Compound, System, Functional, Remark, Result
the intermediate in the aqueous cleavage of the Si-O bond of Si(OH)3-OSi(OH)3 (a cluster model of SiO2) by HF, "no further explicit waters, etchant at 1 mol/L, associative path; at this point: adduct", ωB97M-V/SMD//B3LYP-D4, -, Si-O Wiberg bond order (bond to the leaving group) 0.68; charge of the central Si in Knizia's intrinsic atomic orbital scheme 1.96 e; q_IAO(leaving O) -1.03 e; Wiberg bond order (WBO) of the new silicon–fluorine bond 0.54
second saddle point along the reaction coordinate for Si–O cleavage by HF2⁻ in water (SiO2 modeled as a Si(OH)2F-OSiH3 cluster), "2 further explicit waters, etchant at 1 mol/L, associative path; at this point: H transfer", ωB97M-V/SMD//B3LYP-D4, the vibrations don't confirm a saddle, Si-O Wiberg bond order (bond to the leaving group) 0.43; charge of the central Si in Knizia's intrinsic atomic orbital scheme 1.95 e; q_IAO(leaving O) -0.94 e
the first transition state in the aqueous cleavage of the Si-O bond of Si(OH)3-OSi(NH2)3 (a cluster model of silicon oxynitride) by acid hydrolysis with H3O⁺, "3 further explicit waters, etchant at 1 mol/L, associative path; at this point: Si-O forms and 2 H transfers", ωB97M-V/SMD//B3LYP-D4, -, Si-O Wiberg bond order (bond to the leaving group) 0.61; charge of the central Si in Knizia's intrinsic atomic orbital scheme 1.87 e; q_IAO(leaving O) -1.01 e; Wiberg index for the partially formed Si-O bond 0.51
the first transition state in the aqueous cleavage of the Si-O bond of Si(OH)F2-OH by HF with HCl, "3 further explicit waters, etchant at 1 mol/L, its parts already together, associative path; at this point: Si-F forms and H transfer", ωB97M-V/SMD//B3LYP-D4, -, Si-O Wiberg bond order (bond to the leaving group) 0.73; charge of the central Si in Knizia's intrinsic atomic orbital scheme 2.04 e; q_IAO(leaving O) -0.87 e; Wiberg index for the partially formed Si-F bond 0.18